Task: estimate the phonons at Γ and the response to a field (r²SCAN) result for Cd4BeSe5 (I-4).
Answer: ε_static as supplied to AMSET 10.0 and effective PO phonon energy ħω_PO 26 meV

Task: estimate the phonons at Γ and the response to a field (r²SCAN+rVV10) result for Cu2SiTe3 (Cc).
Answer: ε_static as supplied to AMSET 15.6 and effective PO phonon energy ħω_PO 28 meV

Q: What does phonons at Γ and the response to a field (r²SCAN+U+rVV10) give for ZrGeO3 (R-3)?
A: The ε_static as supplied to AMSET is 20.1 and the effective PO phonon energy ħω_PO is 75 meV.

Q: What does phonons at Γ and the response to a field (r²SCAN) give for AgZnGaSe3 (Cm)?
A: The ε_static as supplied to AMSET is 10.5 and the effective PO phonon energy ħω_PO is 28 meV.

Q: What does phonons at Γ and the response to a field (r²SCAN+rVV10) give for BiCuTe2 (Pnma)?
A: The ε_static as supplied to AMSET is 34.9 and the effective PO phonon energy ħω_PO is 11 meV.

Q: What does phonons at Γ and the response to a field (r²SCAN+rVV10) give for SrZrSe3 (Pnma)?
A: The ε_static as supplied to AMSET is 26.5 and the effective PO phonon energy ħω_PO is 25 meV.

Q: What does phonons at Γ and the response to a field (r²SCAN+rVV10) give for Rb2Sn2S3 (P2_1/c) (temperature: 600, bands: hse06, carriers: holes, doping: 19)?
A: The ε_static as supplied to AMSET is 10.3 and the effective PO phonon energy ħω_PO is 19 meV.

Task: estimate the phonons at Γ and the response to a field (r²SCAN+rVV10) result for Sr4Bi2O (I4mm).
Answer: ε_static as supplied to AMSET 21.4 and effective PO phonon energy ħω_PO 20 meV

Q: What does phonons at Γ and the response to a field (r²SCAN+rVV10) give for ordered CuGa0.5Al0.5Se2 (I-4)?
A: The ε_static as supplied to AMSET is 10.1 and the effective PO phonon energy ħω_PO is 34 meV.

Task: estimate the phonons at Γ and the response to a field (r²SCAN) result for ordered ZnSiSb0.5As1.5 (C2) (temperature: 600, bands: hse06, carriers: holes, doping: 19).
Answer: ε_static as supplied to AMSET 13.5 and effective PO phonon energy ħω_PO 32 meV

Q: What does phonons at Γ and the response to a field (r²SCAN+rVV10) give for InSb3Se6 (P21/m)?
A: The ε_static as supplied to AMSET is 35.1 and the effective PO phonon energy ħω_PO is 15 meV.

Task: estimate the phonons at Γ and the response to a field (r²SCAN+rVV10) result for Zn3In2Te6 (C2) (temperature: 900, bands: hse06, carriers: electrons, doping: 19).
Answer: ε_static as supplied to AMSET 11.5 and effective PO phonon energy ħω_PO 21 meV

Q: What does phonons at Γ and the response to a field (r²SCAN+rVV10) give for CaPb3Te4 (R-3m) (temperature: 600, bands: hse06, carriers: holes, doping: 19)?
A: The ε_static as supplied to AMSET is 67.7 and the effective PO phonon energy ħω_PO is 16 meV.

Q: What does phonons at Γ and the response to a field (r²SCAN) give for Sr3Al2O6 (C2/c) (temperature: 900, bands: hse06, carriers: electrons, doping: 19)?
A: The ε_static as supplied to AMSET is 12.1 and the effective PO phonon energy ħω_PO is 51 meV.

Task: estimate the phonons at Γ and the response to a field (r²SCAN+rVV10) result for Rb2MgTe2 (Ibam).
Answer: ε_static as supplied to AMSET 7.0 and effective PO phonon energy ħω_PO 16 meV

Task: estimate the phonons at Γ and the response to a field (r²SCAN+rVV10) result for sulvanite Cu3NbSe4 (P-43m) (temperature: 600, bands: hse06, carriers: holes, doping: 19).
Answer: ε_static as supplied to AMSET 7.5 and effective PO phonon energy ħω_PO 33 meV

Q: What does phonons at Γ and the response to a field (r²SCAN) give for half-Heusler TiPdSn (F-43m)?
A: The ε_static as supplied to AMSET is 27.3 and the effective PO phonon energy ħω_PO is 30 meV.

Task: estimate the phonons at Γ and the response to a field (r²SCAN) result for Na3InO3 (P2_1/c) (temperature: 900, bands: hse06, carriers: electrons, doping: 19).
Answer: ε_static as supplied to AMSET 8.1 and effective PO phonon energy ħω_PO 48 meV

Q: What does phonons at Γ and the response to a field (r²SCAN+rVV10) give for Sn2Se3 (Pnma)?
A: The ε_static as supplied to AMSET is 21.9 and the effective PO phonon energy ħω_PO is 18 meV.

Task: estimate the phonons at Γ and the response to a field (r²SCAN+rVV10) result for rhombohedral C60 polymer (C).
Answer: ε_static as supplied to AMSET 6.0 and effective PO phonon energy ħω_PO 76 meV

Task: estimate the phonons at Γ and the response to a field (r²SCAN+rVV10) result for Zn3BeS4 (I-42m) (temperature: 600, bands: hse06, carriers: electrons, doping: 19).
Answer: ε_static as supplied to AMSET 8.2 and effective PO phonon energy ħω_PO 46 meV

Task: estimate the phonons at Γ and the response to a field (r²SCAN+rVV10) result for Ag2ZnSiTe4 (I-42m).
Answer: ε_static as supplied to AMSET 11.9 and effective PO phonon energy ħω_PO 21 meV

Q: What does phonons at Γ and the response to a field (r²SCAN+rVV10) give for ordered CdTe0.5Se0.5 (R3m)?
A: The ε_static as supplied to AMSET is 10.5 and the effective PO phonon energy ħω_PO is 23 meV.

Task: estimate the phonons at Γ and the response to a field (r²SCAN) result for ordered CuIn0.5Al0.5Te0.5S1.5 (P1).
Answer: ε_static as supplied to AMSET 10.5 and effective PO phonon energy ħω_PO 34 meV

Task: estimate the phonons at Γ and the response to a field (r²SCAN+rVV10) result for LiCl (P63mc).
Answer: ε_static as supplied to AMSET 4.3 and effective PO phonon energy ħω_PO 56 meV

Q: What does phonons at Γ and the response to a field (r²SCAN+rVV10) give for 2H beta-GaSe (temperature: 300, bands: hse06, carriers: holes, doping: 19)?
A: The ε_static as supplied to AMSET is 8.9 and the effective PO phonon energy ħω_PO is 31 meV.

Q: What does phonons at Γ and the response to a field (r²SCAN) give for AgZn2GaO4 (I-42m)?
A: The ε_static as supplied to AMSET is 10.0 and the effective PO phonon energy ħω_PO is 58 meV.

Task: estimate the phonons at Γ and the response to a field (r²SCAN) result for BeGeAsP (Cc).
Answer: ε_static as supplied to AMSET 11.5 and effective PO phonon energy ħω_PO 41 meV

Task: estimate the phonons at Γ and the response to a field (r²SCAN+rVV10) result for chalcopyrite LiAlTe2.
Answer: ε_static as supplied to AMSET 7.6 and effective PO phonon energy ħω_PO 40 meV

Task: estimate the phonons at Γ and the response to a field (r²SCAN+rVV10) result for orthorhombic ZnSnN2 (Pna2_1).
Answer: ε_static as supplied to AMSET 12.4 and effective PO phonon energy ħω_PO 74 meV

Q: What does phonons at Γ and the response to a field (r²SCAN) give for ordered Mg0.5Zn0.5Te0.5Se0.5 (P3m1) (temperature: 900, bands: hse06, carriers: electrons, doping: 19)?
A: The ε_static as supplied to AMSET is 8.6 and the effective PO phonon energy ħω_PO is 32 meV.

Task: estimate the phonons at Γ and the response to a field (r²SCAN+rVV10) result for In4(P2S6)3 (P2_1/c).
Answer: ε_static as supplied to AMSET 10.0 and effective PO phonon energy ħω_PO 26 meV